## SiH₃CH₃ adsorbed on the Si/Ti termination of Ti₅Si₃(0001)
r2SCAN+rVV10//rev-vdW-DF2 results
remark: the same calculation in rev-vdW-DF2 missed its lab check on binding energies; run without spin, with rev-vdW-DF2's change with spin added; the program warned about an electronic state
harmonic Gibbs free energy of adsorption at 10 Pa and 200 °C: -1.40 eV
harmonic Gibbs free energy of adsorption at 10 Pa and 300 °C: -1.14 eV
harmonic Gibbs free energy of adsorption at 10 Pa and 400 °C: -0.88 eV

## CH₃C(CH₂)OH adsorbed on the Ni/Si termination of NiSi(111)
RPBE//rev-vdW-DF2 results
remark: the same calculation in rev-vdW-DF2 missed its lab check on binding energies
harmonic Gibbs free energy of adsorption at 10 Pa and 200 °C: 0.75 eV
harmonic Gibbs free energy of adsorption at 10 Pa and 300 °C: 1.04 eV
harmonic Gibbs free energy of adsorption at 10 Pa and 400 °C: 1.33 eV

## RuO4 adsorbed on Ru(10-11)
rev-vdW-DF2 results
remark: this method missed its lab check on binding energies; some starts fell apart, so it may be short-lived
harmonic Gibbs free energy of adsorption at 10 Pa and 200 °C: -4.94 eV
harmonic Gibbs free energy of adsorption at 10 Pa and 300 °C: -4.68 eV
harmonic Gibbs free energy of adsorption at 10 Pa and 400 °C: -4.42 eV

## IrF₆(ads) on Ir(111)
r2SCAN+rVV10//rev-vdW-DF2 results
remark: the same calculation in rev-vdW-DF2 missed its lab check on binding energies
harmonic Gibbs free energy of adsorption at 10 Pa and 200 °C: -1.69 eV
harmonic Gibbs free energy of adsorption at 10 Pa and 300 °C: -1.45 eV
harmonic Gibbs free energy of adsorption at 10 Pa and 400 °C: -1.21 eV

## CH₃ adsorbed on the Al-terminated θ-CuAl₂(001) surface
rev-vdW-DF2 results
remark: this method missed its lab check on binding energies
harmonic Gibbs free energy of adsorption at 10 Pa and 200 °C: -1.12 eV
harmonic Gibbs free energy of adsorption at 10 Pa and 300 °C: -0.90 eV
harmonic Gibbs free energy of adsorption at 10 Pa and 400 °C: -0.68 eV

## adsorbed NH₃ on the Si-terminated (011) facet of IrSi (axes chosen so that b < a < c)
r2SCAN+rVV10//rev-vdW-DF2 results
remark: the same calculation in rev-vdW-DF2 missed its lab check on binding energies
harmonic Gibbs free energy of adsorption at 10 Pa and 200 °C: -0.33 eV
harmonic Gibbs free energy of adsorption at 10 Pa and 300 °C: -0.11 eV
harmonic Gibbs free energy of adsorption at 10 Pa and 400 °C: 0.11 eV

## AlBr₂I surface species on an Al₃Ti(110) slab with aluminum termination
r2SCAN+rVV10//rev-vdW-DF2 results
remark: the same calculation in rev-vdW-DF2 missed its lab check on binding energies
harmonic Gibbs free energy of adsorption at 10 Pa and 200 °C: -0.98 eV
harmonic Gibbs free energy of adsorption at 10 Pa and 300 °C: -0.71 eV
harmonic Gibbs free energy of adsorption at 10 Pa and 400 °C: -0.44 eV

## RhF₄(ads) on Rh(111)
optB88-vdW//rev-vdW-DF2 results
remark: the same calculation in rev-vdW-DF2 missed its lab check on binding energies
harmonic Gibbs free energy of adsorption at 10 Pa and 200 °C: -2.75 eV
harmonic Gibbs free energy of adsorption at 10 Pa and 300 °C: -2.48 eV
harmonic Gibbs free energy of adsorption at 10 Pa and 400 °C: -2.21 eV

## SiF₃CH₃ adsorbate on the silicon-terminated (112) face of tetragonal-phase MoSi₂
optB88-vdW//rev-vdW-DF2 results
remark: the same calculation in rev-vdW-DF2 missed its lab check on binding energies
harmonic Gibbs free energy of adsorption at 10 Pa and 200 °C: 0.76 eV
harmonic Gibbs free energy of adsorption at 10 Pa and 300 °C: 0.98 eV
harmonic Gibbs free energy of adsorption at 10 Pa and 400 °C: 1.20 eV

## SiBr₂Cl₂ surface species on a NbSi₂(101̄2) slab with silicon termination
r2SCAN+rVV10//rev-vdW-DF2 results
remark: the same calculation in rev-vdW-DF2 missed its lab check on binding energies
harmonic Gibbs free energy of adsorption at 10 Pa and 200 °C: 0.83 eV
harmonic Gibbs free energy of adsorption at 10 Pa and 300 °C: 1.09 eV
harmonic Gibbs free energy of adsorption at 10 Pa and 400 °C: 1.34 eV

## SiH2Cl2 adsorbed on W(110)
RPBE//rev-vdW-DF2 results
remark: the same calculation in rev-vdW-DF2 missed its lab check on binding energies; some starts fell apart, so it may be short-lived
harmonic Gibbs free energy of adsorption at 10 Pa and 200 °C: -0.58 eV
harmonic Gibbs free energy of adsorption at 10 Pa and 300 °C: -0.31 eV
harmonic Gibbs free energy of adsorption at 10 Pa and 400 °C: -0.06 eV

## CH₃C(CH₂)CH₃ adsorbed on the Al/Co termination of CoAl(110)
r2SCAN+rVV10//rev-vdW-DF2 results
remark: the same calculation in rev-vdW-DF2 missed its lab check on binding energies; the slab's lower magnetic state isn't used
harmonic Gibbs free energy of adsorption at 10 Pa and 200 °C: -0.14 eV
harmonic Gibbs free energy of adsorption at 10 Pa and 300 °C: 0.14 eV
harmonic Gibbs free energy of adsorption at 10 Pa and 400 °C: 0.41 eV

## SiClF₃ adsorbed on C49 TiSi₂(021) with Si termination (a < c < b setting)
r2SCAN+rVV10//rev-vdW-DF2 results
remark: the same calculation in rev-vdW-DF2 missed its lab check on binding energies
harmonic Gibbs free energy of adsorption at 10 Pa and 200 °C: 0.89 eV
harmonic Gibbs free energy of adsorption at 10 Pa and 300 °C: 1.12 eV
harmonic Gibbs free energy of adsorption at 10 Pa and 400 °C: 1.34 eV

## AlCp adsorbed on Al/Ni-terminated NiAl(110)
RPBE//rev-vdW-DF2 results
remark: the same calculation in rev-vdW-DF2 missed its lab check on binding energies
harmonic Gibbs free energy of adsorption at 10 Pa and 200 °C: -0.47 eV
harmonic Gibbs free energy of adsorption at 10 Pa and 300 °C: -0.23 eV
harmonic Gibbs free energy of adsorption at 10 Pa and 400 °C: 0.01 eV

## CH₃CH₂OH(ads) on Cu(111)
rev-vdW-DF2 results
remark: this method missed its lab check on binding energies
harmonic Gibbs free energy of adsorption at 10 Pa and 200 °C: 0.68 eV
harmonic Gibbs free energy of adsorption at 10 Pa and 300 °C: 0.91 eV
harmonic Gibbs free energy of adsorption at 10 Pa and 400 °C: 1.14 eV

## Al(CH₂CHCH₂)I₂ adsorbed on the Al/Ir termination of IrAl(110)
optB88-vdW//rev-vdW-DF2 results
remark: the same calculation in rev-vdW-DF2 missed its lab check on binding energies
harmonic Gibbs free energy of adsorption at 10 Pa and 200 °C: -2.00 eV
harmonic Gibbs free energy of adsorption at 10 Pa and 300 °C: -1.68 eV
harmonic Gibbs free energy of adsorption at 10 Pa and 400 °C: -1.37 eV

## BHBr₂(ads) on Mo(110)
RPBE//rev-vdW-DF2 results
remark: the same calculation in rev-vdW-DF2 missed its lab check on binding energies; some starts fell apart, so it may be short-lived
harmonic Gibbs free energy of adsorption at 10 Pa and 200 °C: -0.45 eV
harmonic Gibbs free energy of adsorption at 10 Pa and 300 °C: -0.19 eV
harmonic Gibbs free energy of adsorption at 10 Pa and 400 °C: 0.07 eV

## CO adsorbed on N-terminated ε-TaN(10-11)
RPBE//rev-vdW-DF2 results
remark: the same calculation in rev-vdW-DF2 missed its lab check on binding energies
harmonic Gibbs free energy of adsorption at 10 Pa and 200 °C: 0.02 eV
harmonic Gibbs free energy of adsorption at 10 Pa and 300 °C: 0.28 eV
harmonic Gibbs free energy of adsorption at 10 Pa and 400 °C: 0.53 eV

## Ru(chd)(CO)3 adsorbed on Al-terminated RuAl(100), chd: 1,3-cyclohexadiene
r2SCAN+rVV10//rev-vdW-DF2 results
remark: the same calculation in rev-vdW-DF2 missed its lab check on binding energies; an adsorbed state has a lower form, perhaps behind a barrier
harmonic Gibbs free energy of adsorption at 10 Pa and 200 °C: 0.33 eV
harmonic Gibbs free energy of adsorption at 10 Pa and 300 °C: 0.65 eV
harmonic Gibbs free energy of adsorption at 10 Pa and 400 °C: 0.97 eV

## Si₃H₈ surface species on a Mo₃Si(110) slab with silicon termination
r2SCAN+rVV10//rev-vdW-DF2 results
remark: the same calculation in rev-vdW-DF2 missed its lab check on binding energies
harmonic Gibbs free energy of adsorption at 10 Pa and 200 °C: -0.81 eV
harmonic Gibbs free energy of adsorption at 10 Pa and 300 °C: -0.50 eV
harmonic Gibbs free energy of adsorption at 10 Pa and 400 °C: -0.20 eV

## TaCl₅ surface species on an Al₃Ta(110) slab with aluminum termination
optB88-vdW//rev-vdW-DF2 results
remark: the same calculation in rev-vdW-DF2 missed its lab check on binding energies
harmonic Gibbs free energy of adsorption at 10 Pa and 200 °C: -0.96 eV
harmonic Gibbs free energy of adsorption at 10 Pa and 300 °C: -0.69 eV
harmonic Gibbs free energy of adsorption at 10 Pa and 400 °C: -0.42 eV

## HCN(ads) on Co(0001)
optB88-vdW//rev-vdW-DF2 results
remark: the same calculation in rev-vdW-DF2 missed its lab check on binding energies
harmonic Gibbs free energy of adsorption at 10 Pa and 200 °C: -0.53 eV
harmonic Gibbs free energy of adsorption at 10 Pa and 300 °C: -0.28 eV
harmonic Gibbs free energy of adsorption at 10 Pa and 400 °C: -0.02 eV

## SiH₃OC(CH₃)(CHC(CH₃)(O))* on Pt(111)
rev-vdW-DF2 results
remark: this method missed its lab check on binding energies; a lower, chelated state may have been missed
harmonic Gibbs free energy of adsorption at 10 Pa and 200 °C: 0.13 eV
harmonic Gibbs free energy of adsorption at 10 Pa and 300 °C: 0.41 eV
harmonic Gibbs free energy of adsorption at 10 Pa and 400 °C: 0.69 eV

## SiCl2F2 adsorbed on Si-terminated CoSi2(111)
rev-vdW-DF2 results
remark: this method missed its lab check on binding energies
harmonic Gibbs free energy of adsorption at 10 Pa and 200 °C: 0.89 eV
harmonic Gibbs free energy of adsorption at 10 Pa and 300 °C: 1.12 eV
harmonic Gibbs free energy of adsorption at 10 Pa and 400 °C: 1.35 eV